DFT results

DFT (r2SCAN) predicts that a dilute S solute in ε-Ag3Sn (Pmmn) (remark: it replaces Sn) has a ΔH_sol at saturation of 1.26 eV and a volume change ΔV of -4.1 Å³ per solute atom.
DFT (r2SCAN) gives a dilute Ga dopant in Nb3Si2 (P4/mbm) (remark: it replaces Si) a ΔH_sol at saturation of 0.28 eV and a volume change ΔV of 2.2 Å³ per solute atom.
DFT (r2SCAN) gives a dilute Pd dopant in eta2-CuAl (remark: it replaces Cu) a ΔH_sol at saturation of 0.15 eV and a volume change ΔV of 4.3 Å³ per solute atom.
DFT (r2SCAN) gives a dilute O solute on N's site in ZrTiN2 (P4/mmm) a ΔH_sol at saturation of 0.32 eV and a volume change ΔV of 1.4 Å³ per solute atom.
DFT (r2SCAN) gives a dilute Si dopant in L10 MnGa (P4/mmm) (remark: it replaces Ga) a ΔH_sol at saturation of 0.34 eV and a volume change ΔV of -4.1 Å³ per solute atom.
DFT (r2SCAN) gives the dilute Sc_V defect in V8N (P42/mnm) a ΔH_sol at saturation of 1.73 eV and a volume change ΔV of 7.3 Å³ per solute atom.
DFT (r2SCAN) gives a dilute Mn solute in Tm6Cu16Al7 (Fm-3m) (remark: it replaces Cu; 4f moments left out) a ΔH_sol at saturation of 0.21 eV, a volume change ΔV of 3.4 Å³ per solute atom and a magnetic moment m of the solute of 3.7 μ_B.
DFT (r2SCAN) predicts that a dilute Ge solute in L10 MnPd (P4/mmm) (remark: it replaces Mn) has a ΔH_sol at saturation of 0.68 eV and a volume change ΔV of 1.4 Å³ per solute atom.
DFT (r2SCAN) gives a dilute Al dopant in Mn2CoSn (Imm2) (remark: it replaces Sn) a ΔH_sol at saturation of -0.25 eV and a volume change ΔV of -7.6 Å³ per solute atom.
DFT (r2SCAN) predicts that a dilute Pd solute in BaIrP (P213) (remark: it replaces Ir) has a ΔH_sol at saturation of -0.26 eV and a volume change ΔV of 2.8 Å³ per solute atom.
DFT (r2SCAN) predicts that a dilute P dopant in antiperovskite Sc3InN (remark: it replaces N) has a ΔH_sol at saturation of 0.91 eV and a volume change ΔV of 24.7 Å³ per solute atom.
DFT (r2SCAN) predicts that a dilute Mg dopant in Li15Pd4 (I-43d) (remark: it replaces Li) has a ΔH_sol at saturation of 0.09 eV and a volume change ΔV of 4.2 Å³ per solute atom.
DFT (r2SCAN) predicts that the dilute F_N defect in rocksalt ZrN has a ΔH_sol at saturation of 1.66 eV and a volume change ΔV of 4.1 Å³ per solute atom.
DFT (r2SCAN) predicts that the dilute Zr_Ta defect in CrB-type TaB has a ΔH_sol at saturation of 0.14 eV and a volume change ΔV of 3.6 Å³ per solute atom.
DFT (r2SCAN) predicts that a dilute Pt solute in Y2Ir2O7 (Fd-3m) (remark: it replaces Ir) has a ΔH_sol at saturation of -0.03 eV and a volume change ΔV of 0.5 Å³ per solute atom.
DFT (r2SCAN) predicts that a dilute Co dopant in TiN (remark: it replaces Ti) has a ΔH_sol at saturation of 0.94 eV, a volume change ΔV of -0.6 Å³ per solute atom and a magnetic moment m of the solute of 2.0 μ_B.
DFT (r2SCAN) gives a dilute Si solute in EuCdPb (P63mc) (remark: it replaces Pb) a ΔH_sol at saturation of 0.38 eV and a volume change ΔV of -16.7 Å³ per solute atom.
DFT (r2SCAN) gives a dilute Bi dopant in V8C7 (P4332) (remark: it replaces V) a ΔH_sol at saturation of 7.71 eV and a volume change ΔV of 11.4 Å³ per solute atom.
DFT (r2SCAN) gives a dilute Se dopant in famatinite (Cu3SbS4) (remark: it replaces S) a ΔH_sol at saturation of 0.20 eV and a volume change ΔV of 6.0 Å³ per solute atom.
DFT (r2SCAN) predicts that a dilute S solute in Nb4AlC3 (P63/mmc) (remark: it replaces C) has a ΔH_sol at saturation of 2.17 eV and a volume change ΔV of 10.9 Å³ per solute atom.
DFT (r2SCAN) predicts that a dilute Ba dopant in WC-type MoP (remark: it replaces Mo) has a ΔH_sol at saturation of 7.22 eV and a volume change ΔV of 23.9 Å³ per solute atom.
DFT (r2SCAN) gives a dilute Nb dopant in MgCu2-type LaAl2 (remark: it replaces Al) a ΔH_sol at saturation of 0.80 eV and a volume change ΔV of 1.7 Å³ per solute atom.
DFT (r2SCAN) predicts that a dilute Si dopant in Heusler Rh2CuSn (remark: it replaces Sn) has a ΔH_sol at saturation of 0.09 eV and a volume change ΔV of -8.2 Å³ per solute atom.
DFT (r2SCAN) predicts that the dilute B_Ge defect in Y5Ge3 (P63/mcm) has a ΔH_sol at saturation of 0.99 eV and a volume change ΔV of -11.1 Å³ per solute atom.